| Formula | System | Functional | Result |
|---|---|---|---|
| the gas-phase reaction HfI4 + SiH3OH → Hf(OSiH3)I3 + HI | second reactant: a molecular model of a lone silanol, in its smallest model; surface modeled: silica | ωB97X-D3(BJ) | reaction entropy at 298 K and 1 bar 7.4 J/(mol K) |
| gas-phase addition Mo((CH3)3CN)2Cl2 + CH3OH → Mo((CH3)3CNH)((CH3)3CN)(CH3O)Cl2 | - | ωB97X-D3(BJ) | reaction entropy at 298 K and 1 bar -171.3 J/(mol K); zero-point contribution to the reaction enthalpy 7.2 kJ/mol |
| gas-phase addition MoO2(acac)2 + Si2H6 → Mo(SiH3O)2(acac)2 | acac: acetylacetonate | ωB97X-D3(BJ) | reaction entropy at 298 K and 1 bar -146.9 J/(mol K); zero-point contribution to the reaction enthalpy 10.3 kJ/mol |
| vapor-phase ligand metathesis of SnH2Cl2 with SiH4 giving SnH3Cl and SiH3Cl | - | ωB97X-D3(BJ) | reaction entropy at 298 K and 1 bar 8.5 J/(mol K); zero-point contribution to the reaction enthalpy 0.8 kJ/mol |